DFT results

Crystal & Symmetry & Case & Method & Result & observed \\
\hline
NaSrP3O9 & P-1 & - & r2SCAN+rVV10 & density 3.20 g/cm³; energy above competing phases -2 meV/atom; cohesive energy 5.48 eV/atom & - \\
tetragonal NiPd$_{2}$ & I4/mmm & - & r²SCAN & density 11.03 g/cm³; energy above competing phases 4 meV/atom; cohesive energy 4.30 eV/atom; states at Fermi level 0.84 per eV per atom & - \\
monoclinic barium pernitride & C2/c & no spin & r²SCAN & density 4.95 g/cm³; states at Fermi level 0.476 per eV per atom & - \\
rhombohedral ZnIn$_{2}$SnO$_{6}$ & R3 & - & r²SCAN & density 7.02 g/cm³; energy above competing phases 40 meV/atom; cohesive energy 4.43 eV/atom & - \\
C16 Zr$_{2}$Ni & I4/mcm & no spin & r²SCAN & density 7.29 g/cm³; cohesive energy 5.65 eV/atom; states at Fermi level 0.943 per eV per atom & Zr2Ni (I4/mcm): density = 7.234 g/cm³ (single crystal, 293 K) \\
tetragonal MgAl$_{2}$Te$_{4}$ & I-4 & - & r²SCAN & density 4.24 g/cm³; energy above competing phases -12 meV/atom; cohesive energy 3.28 eV/atom & - \\
tetragonal ammonium tetrafluoroaluminate & P4$_{2}$/mbc & - & r2SCAN+rVV10 & density 2.53 g/cm³; energy above competing phases -36 meV/atom; cohesive energy 4.32 eV/atom & - \\
orthorhombic thorium sesquisulfide & Pnma & - & r²SCAN & density 7.92 g/cm³; energy above competing phases 0 meV/atom; cohesive energy 6.38 eV/atom; states at Fermi level 0.43 per eV per atom & density = 7.87 g/cm³ (Sb2S3 type, theoretical density from lattice parameters, X-ray diffraction) \\